Calculated properties

LAK ΔSCF on r2SCAN geometries run on amorphous InGaZnO4 of low density (5.24 g/cm³), metal atom (of those within 4 Å) whose 1s level changes most at an O vacancy (charge +2) (remark: not checked against measurements; a learned potential made the glass; without the cell's charged background, about 0.2 eV higher per unit of positive charge; some sites include a lasting rearrangement of the glass) finished: Ga 2p BE shift vs. the defect-free film's Ga mean (average of 8 Ga sites) = 0.50 eV, Ga 2p CLS (min. of 8 Ga sites, site BE minus average Ga BE in the defect-free film) = -0.57 eV, highest gallium 2p binding-energy shift among the 8 sites occupied by gallium, with that element's mean in the defect-free film taken as zero = 1.60 eV
HSE06 ΔSCF run on amorphous SiO2 on an amorphous InGaZnO4 substrate, Ga atom (bonded to 4 O at 1.81 to 1.89 Å; 2.2 Å from the defect's centre; 4.4 Å into the amorphous InGaZnO4 from the interface) at a Ga vacancy with added 2 H (charge -1; 2.4 Å into the amorphous InGaZnO4 from the interface) in a stack (remark: atoms' shifts narrowly missed their lab check; one small model of the interface; includes a wider rearrangement of the stack; atoms move off their sites) finished: Ga 2p core-level shift with respect to the mean binding energy in the interior of a-InGaZnO4 without the defect = -0.04 eV
HSE06 ΔSCF on r2SCAN geometries run on amorphous oxide with a metal composition of In:Ga:Zn = 2:3:1, Ga atom (with a share of the trapped electrons; neighbours O at 1.91, 1.93 and 1.98 Å; nearest metal Zn at 2.46 Å; 1.99 Å from the defect) at an O vacancy holding one H (charge -1; as H on metal; the missing O was bonded to 1 In, 2 Ga and 1 Zn; nearest metals Zn at 1.6 Å, Ga at 2.0 Å, Ga at 2.1 Å, In at 2.5 Å and Ga at 2.9 Å) (remark: not checked against measurements; a learned potential made the glass; it may ionize in a larger cell; metals trap two of the electrons, and in HSE06 such forms are almost never as stable as charge +1; without the cell's charged background, about 0.2 eV higher per unit of positive charge) finished: Ga 2p XPS binding energy shift vs. the mean over Ga atoms in the defect-free film = -0.89 eV
r2SCAN ΔSCF run on amorphous oxide with a metal composition of In:Ga:Zn = 10:1:1, Ga atom (with a share of the trapped electrons; neighbours O at 1.85, 1.87 and 1.96 Å; nearest metal In at 2.70 Å; 1.87 Å from the defect) at an O vacancy holding one H (charge -1; as H on metal; the missing O was bonded to 3 In and 1 Ga; nearest metals In at 1.8 Å, Ga at 1.9 Å, In at 2.4 Å, In at 2.8 Å and In at 3.4 Å) (remark: not checked against measurements; a learned potential made the glass; it may ionize in a larger cell; metals trap two of the electrons, and in HSE06 such forms are almost never as stable as charge +1; without the cell's charged background, about 0.2 eV higher per unit of positive charge) finished: Ga 2p XPS binding energy shift vs. the mean over Ga atoms in the defect-free film = -0.55 eV
HSE06 ΔSCF on r2SCAN geometries run on amorphous oxide with a metal composition of In:Ga:Zn = 1:3:6, Ga atom (with a share of the trapped electrons; neighbours O at 1.87, 1.99, 2.00 and 2.07 Å; nearest metal Ga at 2.47 Å; 2.6 Å from the defect) at interstitial H (charge -1; as a hydroxyl; nearest metals Zn at 2.4 Å, In at 2.6 Å, Ga at 2.6 Å, Ga at 2.6 Å and Zn at 2.7 Å) (remark: not checked against measurements; a learned potential made the glass; metals trap two of the electrons, and in HSE06 such forms are almost never as stable as charge +1; without the cell's charged background, about 0.2 eV higher per unit of positive charge) finished: Ga 2p XPS binding energy shift vs. the mean over Ga atoms in the defect-free film = -0.41 eV
r2SCAN ΔSCF run on amorphous oxide with a metal composition of In:Ga:Zn = 3:1:1, Ga atom (with a share of the trapped electrons; neighbours O at 1.86, 1.90 and 1.91 Å; nearest metal In at 2.70 Å; 1.71 Å from the defect) at an O vacancy with one H 2.9 Å away (charge -1; as H on metal; the missing O was bonded to 2 In, 1 Ga and 1 Zn; the metals nearest to the vacant site are In at 1.4 Å, Ga at 1.7 Å, In at 2.5 Å, Zn at 2.5 Å and In at 3.6 Å) (remark: not checked against measurements; a learned potential made the glass; metals trap two of the electrons, and in HSE06 such forms are almost never as stable as charge +1; without the cell's charged background, about 0.2 eV higher per unit of positive charge) finished: Ga 2p XPS binding energy shift vs. the mean over Ga atoms in the defect-free film = -0.54 eV
HSE06 ΔSCF on r2SCAN geometries run on amorphous In-Ga-O with In:Ga = 1:2, nearest metal to an H on metal at an O vacancy holding two H (charge +2) (remark: not checked against measurements; a learned potential made the glass; without the cell's charged background, about 0.2 eV higher per unit of positive charge; some sites aren't minima in HSE06; some sites include a lasting rearrangement of the glass) finished: Ga 2p BE shift vs. the defect-free film's Ga mean (average of 8 Ga sites) = 0.20 eV, Ga 2p CLS (min. of 8 Ga sites, site BE minus average Ga BE in the defect-free film) = -0.07 eV, highest gallium 2p binding-energy shift among the 8 sites occupied by gallium, with that element's mean in the defect-free film taken as zero = 0.58 eV, site-averaged gallium 2p core-electron binding energy shift (ΔCEBE) for the 4 sites bonded to 3 oxygen and 1 hydrogen atoms, relative to the gallium mean in the defect-free film = 0.20 eV, site-averaged gallium 2p core-electron binding energy shift (ΔCEBE) for the 4 sites bonded to 4 oxygen and 1 hydrogen atoms, relative to the gallium mean in the defect-free film = 0.20 eV
LAK ΔSCF on r2SCAN geometries run on Ga2O3 in the amorphous phase, Ga atom (neighbours O at 1.82, 1.88, 1.88, 1.99 and 2.18 Å; nearest metal Ga at 2.79 Å), quenched, defect-free, sample ID 7 (remark: not checked against measurements; a learned potential made the glass) finished: Ga 2p XPS binding energy shift vs. the mean over Ga atoms in the defect-free film = -0.25 eV